## Ti$_6$NbAl$_5$ (P2/m)
PET-OMAD-S (machine-learned potential) results
atomic volume: 16 Å³/atom

## AgInSn (F-43m)
WC results
calculated band gap: 0.0 eV